Relaxed structures from a DFT study of the aqueous cleavage of the Si-H bond of SiF3-H by HF with H3O⁺; 3 further explicit waters, its parts already together

They can include metastable forms and fragments. Learned potentials proposed many of the starting structures.

The reactants' complex (4 F, 11 H, 4 O and 1 Si atoms, charge +1, singlet), relaxed in B3LYP-D4 in a continuum of water:
20
pbc="F F F"
F 2.174 -1.851 -1.444
Si 0.714 -1.646 -2.043
F 0.207 -0.191 -1.645
F 0.937 -1.572 -3.626
H -0.221 -2.716 -1.755
F 0.277 -1.831 0.638
O 0.658 2.181 0.564
O -2.191 -0.782 0.605
O -1.865 1.646 0.277
O 1.618 -0.138 1.618
H 0.896 -1.083 1.081
H -0.875 1.875 0.366
H 1.086 2.396 -0.282
H 0.803 2.959 1.13
H -1.312 -1.225 0.668
H -2.647 -0.967 1.442
H -2.005 0.585 0.423
H -2.142 1.875 -0.629
H 1.334 0.734 1.237
H 2.552 -0.249 1.375

The products' complex (4 F, 11 H, 4 O and 1 Si atoms, charge +1, singlet), relaxed in B3LYP-D4 in a continuum of water:
20
pbc="F F F"
F 1.989 0.788 1.518
Si 0.558 0.374 0.798
F -0.37 1.18 1.907
F 1.262 -0.665 -0.283
H 0.476 -0.319 4.737
F 0.604 1.684 -0.277
O -1.079 -0.706 -2.589
O 0.196 1.474 -2.813
O 0.399 -1.133 1.949
O -1.069 -0.187 0.044
H -1.952 -0.736 -3.016
H 1.029 1.386 -3.314
H -1.098 -0.441 -0.923
H -0.612 -1.513 -2.869
H -0.31 0.569 -2.839
H 0.033 -0.934 4.828
H 0.424 1.634 -1.848
H 1.059 -1.84 1.837
H -1.859 0.341 0.247
H 0.318 -0.955 2.906

An intermediate (4 F, 11 H, 4 O and 1 Si atoms, charge +1, singlet), relaxed in B3LYP-D4 in a continuum of water:
20
pbc="F F F"
F -2.128 0.402 -0.226
Si -2.175 -1.026 -1.062
F -3.521 -1.518 -0.186
F -1.251 -2.192 -0.368
H -2.87 -1.182 -2.345
F -0.761 -0.49 -1.944
O 1.593 -0.184 -0.975
O 1.55 2.241 0.036
O -0.185 1.023 1.549
O 0.9 -1.318 1.281
H 0.469 1.603 1.026
H 0.699 -0.281 -1.433
H 1.668 0.785 -0.694
H 1.494 -0.705 -0.114
H 1.223 2.967 -0.524
H 2.362 2.57 0.457
H 0.237 0.095 1.586
H -0.986 0.923 0.978
H 1.466 -1.752 1.941
H 0.217 -1.964 1.018

An intermediate (4 F, 11 H, 4 O and 1 Si atoms, charge +1, singlet), relaxed in B3LYP-D4 in a continuum of water:
20
pbc="F F F"
F 1.655 0.35 0.023
Si 0.517 1.496 0.721
F -0.209 1.733 -0.818
F -0.581 2.512 1.496
H 1.54 2.557 0.588
F -0.474 0.167 1.082
O -1.251 -1.782 -0.588
O -1.607 0.141 -2.216
O 1.27 -1.891 -1.021
O 1.349 1.068 2.479
H -1.182 -1.24 0.23
H -1.865 -2.516 -0.415
H 0.265 -2.03 -0.887
H -1.588 -0.711 -1.635
H -2.53 0.45 -2.29
H -1.081 0.832 -1.696
H 1.48 -0.99 -0.584
H 1.749 -2.59 -0.537
H 0.781 0.623 3.133
H 1.761 1.822 2.936
